Calculated properties

- BaSrTi2O6 (I4mm), N substituting for O (site 2 of 2), 8.33% N: GGA-PBEsol net spin moment of the cell 1 μB, largest spin moment on one atom 0.542 μB
- M'-YTaO4 (P2/c), neutral Ta-on-Y antisite, 24-atom cell: GGA-PBEsol net spin moment of the cell 2 μB, largest spin moment on one atom 0.879 μB
- CuGaO2 (Pna21), neutral Ga vacancy, 32-atom cell: GGA-PBE net spin moment of the cell 2.999 μB, largest spin moment on one atom 0.346 μB
- bismuth chromite (No. 155), neutral Va_O (6-fold site), 30-atom cell: GGA-PBE net spin moment of the cell 19.96 μB, largest spin moment on one atom 3.438 μB
- W2MoS3Se3, P substituting for Se (site 3 of 3) in a sheet, 11.1% P: HSE (remark: doubtful) net spin moment of the cell 1 μB
- Sc4Al3N7 (No. 71), C_N (next to 6 Al), 7.14% C: GGA-PBEsol (remark: doubtful) net spin moment of the cell 0.153 μB, largest spin moment on one atom 0.046 μB
- indium monosulfide, Sb_S in a sheet, 12.5% Sb: GGA-PBE (remark: doubtful: the moment doesn't fit the electron count, so bands are partly filled on this k-mesh) net spin moment of the cell 0.750 μB, largest spin moment on one atom 0.102 μB
- In2GeSiO7 (Cm), N substituting for O (site 3 of 5), 1 in 21: LDA net spin moment of the cell 1 μB, largest spin moment on one atom 0.846 μB
- HfO2 (P42/nmc), neutral Hf vacancy, 24-atom cell: LDA net spin moment of the cell 4 μB, largest spin moment on one atom 0.383 μB
- sulfur (No. 154), Sb_S, 1 in 27: r²SCAN net spin moment of the cell 1 μB, largest spin moment on one atom 0.338 μB
- ordered Sn0.125Ge0.875 (No. 121), Mn_Sn, 1 in 4: GGA-PBE (remark: doubtful: the moment doesn't fit the electron count, so bands are partly filled on this k-mesh) net spin moment of the cell 3.113 μB, largest spin moment on one atom 3.285 μB
- In3Ga3As5Sb (P3m1), neutral Ga vacancy (site 1 of 3), 36-atom cell: r²SCAN (remark: doubtful: the moment doesn't fit the electron count, so bands are partly filled on this k-mesh) net spin moment of the cell 0.778 μB, largest spin moment on one atom 0.129 μB